With harmonic transition-state theory on r²SCAN+rVV10//rev-vdW-DF2, we obtain for the dissociation step *IrCl(CO)3 → *IrCl(CO)2 + *CO on Zn/Ir(111) with 15.5 Zn atoms per nm² already on the surface (simulation cell of 1.03 nm² in the surface plane) (remark: the same calculation in rev-vdW-DF2 missed its lab check on clean surfaces' barriers; the barrier may be too high, as the path starts above the reactants' lowest state; the path may rise further; only an estimate, as no saddle converged; may be too fast, as any rise to the separated fragments isn't counted; further bonds break past the saddle) a log10 of the probability of reaction per surface impingement from the gas at 300 °C of -3.2.

With harmonic transition-state theory on optB88-vdW//rev-vdW-DF2, we obtain for the reaction Si2H6* → 2 SiH3* on Ru(10-15) precovered with 2.4 Me-amd per nm² (1.69 nm² cell, Me-amd: N,N'-dimethylacetamidinate) (remark: the same calculation in rev-vdW-DF2 missed its lab check on clean surfaces' barriers; the barrier may be far too high, as the path may not begin at the reactant's lowest pose; any barrier to entering the layer is left out; only an estimate, as no saddle converged) a log10 of the reactive sticking coefficient at 300 °C, neglecting site blocking by the layer of 0.0.

With harmonic transition-state theory on optB88-vdW//rev-vdW-DF2, we obtain for the reaction CH3CH2I* → C2H5* + I* on Mo(110) precovered with 5.3 I per nm² (1.12 nm² cell) (remark: the same calculation in rev-vdW-DF2 missed its lab check on clean surfaces' barriers; any barrier to entering the layer is left out) a log10 of the reactive sticking coefficient at 300 °C, neglecting site blocking by the layer of -2.1.

With harmonic transition-state theory on r²SCAN+rVV10//rev-vdW-DF2, we obtain for the dissociation of adsorbed CH3CH2I to adsorbed CH2CH2I and H on Rh(111) with 1.9 preadsorbed acetylacetonate ligands per nm² (1.57 nm² cell, acac: acetylacetonate) (remark: the same calculation in rev-vdW-DF2 missed its lab check on clean surfaces' barriers; any barrier to entering the layer is left out; the slab's lower magnetic state isn't used) a log10 of the reactive sticking coefficient at 300 °C, neglecting site blocking by the layer of -0.1.